DFT results

With DFT (PBEsol), we obtain for In3GaAl2AsSb5 in P1 a formation energy of -0.12 eV per atom.
With r2SCAN+D3(BJ), we obtain for the (100) surface plane of MgSc2Au2 in P4/mbm (7.6 Å thick film) a density of states within about 0.2 eV of the Fermi level of 0.754 states/eV per atom.
With r2SCANh, we obtain for a neutral Hf vacancy in SrHfO3 in R-3c (30-atom cell) a net spin moment of the cell of 4 μB.
With DFT (PBEsol), we obtain for Ti substituting for Zr (site 2 of 2) in ScHfZr2 in Pnma (1 in 16) a substitution energy of 0.22 eV.
With DFT (r2SCAN), we obtain for CsRbSe in P4/nmm an elastic constant C44 of 5.08 GPa, a Poisson's ratio (Hill average) of 0.321, a longitudinal speed of sound in a polycrystal of 2.506 km/s, a transverse speed of sound in a polycrystal of 1.287 km/s and an elastic Debye temperature of 119.1 K.
With r2SCAN+D3(BJ), we obtain for the (010) surface plane of CdZnS2 in Pmc2_1 (20.6 Å thick film) an ionization potential of 6.08 eV.
Calculations on a (001)-oriented slab of CrPd4 (~8 Å thick) with DFT (r2SCAN) (remark: not the ground state) yield a calculated band gap of 0.00 eV.
Calculations on Co4IrPtCu4Al6 in Fmm2 with MGGAC yield a density of states within about 0.4 eV of the Fermi level of 0.446 states/eV per atom.
With r2SCAN+D4, we obtain for BiSbSeTe2 in Cm (remark: doubtful: it includes the strain energy of another functional's geometry) a formation energy of -0.27 eV per atom.
Calculations on a neutral Zr monovacancy in Zr2AgIn in P4/mmm (supercell size: 32 atoms, reference: pure elements) with mBEEF (remark: doubtful: it includes the strain energy of another functional's geometry) yield a formation energy of 1.88 eV.
With hybrid DFT (HSE06), we obtain for the (110) surface of Mn2AlSi in P4/mmm (8.1 Å film) a net magnetic moment of 1.67 μB per atom.
Calculations on Cu at the Ni position in Co5NiS8 in F-43m (1 in every 4 substituted) with BEEF-vdW yield a substitution energy of 0.23 eV.
Calculations on the (0001) surface plane of hexagonal K3Bi in P6_3/mmc (16.3 Å thick film) with HISS+SOC yield a calculated band gap of 0.28 eV.
Calculations on a neutral Te monovacancy (site 3 of 3) in In5Ga3Te3Se5 in P1 (supercell size: 32 atoms, reference: pure elements) with r2SCAN+D3(BJ) yield a formation energy of 2.13 eV.
Calculations on phi-Mn3Al10 with TM yield a density of states within about 0.4 eV of the Fermi level of 0.458 states/eV per atom, a spin polarisation near the Fermi level of 1.14 % and a largest spin moment on one atom of 1.613 μB.
With DFT (PBEsol), we obtain for Mg2SeTe in P3m1 an elastic constant C44 of 11.30 GPa, a Poisson's ratio (Hill average) of 0.360, a longitudinal speed of sound in a polycrystal of 4.013 km/s, a transverse speed of sound in a polycrystal of 1.875 km/s and an elastic Debye temperature of 203.2 K.
Calculations on Nb substituting for Sc in ScNi2P2 in P-3m1 (1 in 6) with DFT (r2SCAN) yield a lattice constant a of 3.686 Å, a lattice constant c of 6.013 Å, a mean distance from the doped site to its 6 nearest neighbours of 2.613 Å and a change in volume per atom of -1.232 %.
Calculations on hexagonal Ni3In with PBEsol+DMFT yield a largest lasting moment of a d shell in the paramagnet of 0.178 μB and a largest instantaneous moment of a d shell of 1.003 μB.
Calculations on Ni at the Si position (next to 3 Co, 3 Mo, 1 Ru and 3 Si) in Mo3RuCo2Si3 in P3m1 (1 in every 12 substituted) with DFT (PBEsol) yield a density of states within about 0.4 eV of the Fermi level of 0.701 states/eV per atom.
Calculations on Bi at the Os position in OsCl4 in Cmmm (1 in every 6 substituted) with HSE06+D3(BJ) yield a calculated gap between filled and empty levels of 0.360 eV, a net spin moment of the cell of 3 μB and a largest spin moment on one atom of 1.388 μB.
With rev-vdW-DF2, we obtain for a neutral S monovacancy (site 2 of 4) in CdHgZnS3 in P1 (supercell size: 24 atoms, reference: pure elements) a formation energy of 1.28 eV.
With DFT (r2SCAN), we obtain for a neutral F monovacancy (site 1 of 3) in KFeAgF6 in C2 (supercell size: 27 atoms, reference: pure elements) a formation energy of 2.29 eV.
Calculations on a neutral Ga vacancy (site 3 of 4) in Ga7Al3 in P-1 (30-atom cell, Ga-rich) with vdW-DF2 (remark: doubtful: it includes the strain energy of another functional's geometry) yield a formation energy of -0.95 eV.
With hybrid DFT (HSE06), we obtain for Li2O in P4_2/mnm a calculated smallest direct gap of 5.205 eV.
With DFT (PBEsol), we obtain for Mg substituting for Ti in Ti3Al in P63/mmc (1 in 18) a substitution energy of 0.94 eV.
With SCAN+rVV10, we obtain for the (010) surface plane of Sr2ZnNBi in P2_1/m (8.4 Å thick film) (remark: doubtful: it includes the strain energy of another functional's geometry) a surface energy of 0.89 J/m².
Calculations on the (100) surface plane of YCu2Zn in Pnma (10.2 Å thick film) with HSE12+SOC yield a calculated band gap of 0.00 eV.
With hybrid DFT (HSE06), we obtain for the (11-20) surface plane of CoNi5 in P-6m2 (6.1 Å thick film) (remark: doubtful: the run may have ended in a false, metastable or unconverged electronic or spin state) a net magnetic moment of 1.04 μB per atom.
Calculations on NaPbIrH6 in F-43m with DFT (PBEsol) yield a volume of 11.1 Å³ per atom.
Calculations on the (101) surface plane of NbPd2Al3 in P4/mmm (14.1 Å thick film) with WC yield a work function of 4.48 eV.
With DFT (r2SCAN), we obtain for Hf at the Ta position in TiTa2Ge3Si3 in C2 (with 16.7% hafnium) a lattice constant a of 4.858 Å, a lattice constant b of 8.454 Å, a lattice constant c of 6.687 Å, a mean distance from the doped site to its 10 nearest neighbours of 2.773 Å and a change in volume per atom of 1.138 %.
With r2SCAN+rVV10, we obtain for CrPS4 in C2/m a bulk modulus of 32 GPa.